According to r²SCAN, LaInTeO6 [P-31c] has a per cent change in a-axis length for a unit-cell volume change of 1 per cent of 0.20 and a percent expansion of the c axis for 1% volume expansion of 0.61.
At the r²SCAN level, Mg17Sr2 [P6_3/mmc] shows a per cent change in a-axis length for a unit-cell volume change of 1 per cent of 0.34 and a percent expansion of the c axis for 1% volume expansion of 0.32.